First-principles data

monoclinic MgSnN₂ (magnesium tin nitride) (space group #8) was studied in SevenNet-l3i5+D3(BJ) (machine-learned potential), where its ΔE_f equals -0.5 eV per atom.
Within PET-OMat-S (machine-learned potential), orthorhombic Ag-Cu-Zn compound AgCuZn₂ (space group #59) is found to have a ΔE_f of -0.1 eV per atom.
orthorhombic Sc₂InAlN₄ (scandium indium aluminum nitride) (space group #65) was studied in GGA-PBEsol, where its ΔE_f equals -1.2 eV per atom.
Within r2SCAN+D4, rhombohedral CdHgZn₅S₇ (cadmium mercury zinc sulfide) (space group #160) is found to have a ΔE_f of -0.9 eV per atom.